Calculated properties

crystal & system & theory & remark & log10 of the uptake rate on TiN(100) over that on SiO2 at 250 °C \\
\hline
bare (100) face of TiN vs. amorphous SiO2 with 4.1 OH per nm² & initial uptake of WF6 after the inhibitor bis(dimethylamino)dimethylsilane (100 Pa; a layer with a one-molecule gap in each cell wherever it stays), precursor at 10 Pa & transition-state theory on optB88-vdW//r²SCAN+rVV10 (no better than guessing on published processes) & r2SCAN+rVV10 missed its lab check on sticking probabilities; first steps on ideal surfaces, not a film's selectivity; one patch of a glass that a learned potential made; the slab has a lower form; this approach missed its lab check on selectivity & 10.5 \\